First-principles data

crystal	symmetry	theory	formation energy [eV per atom]
Th2C2Sb	C2/c	DFT-r2SCAN	-0.7